{"formula": "Cl8Cs3KMn2", "sg": "P-3m1", "xc": "r²SCAN+U+rVV10", "hole mass (in the ab plane) [m_e]": 5.5}
{"formula": "C10H10Cd2N4O10", "sg": "P2_1/c", "xc": "r²SCAN+rVV10", "hole mass (along b) [m_e]": 21, "hole mass (at 7° from [10−1]) [m_e]": 47}
{"formula": "BaPd2S3", "sg": "P4_12_12", "xc": "r²SCAN", "hole mass (in the ab plane) [m_e]": 1.1, "hole mass (along c) [m_e]": 1.7}
{"formula": "KNi2Se3", "sg": "R-3m", "xc": "r²SCAN", "hole mass (in the ab plane) [m_e]": 1.4, "hole mass (along c) [m_e]": 2.4}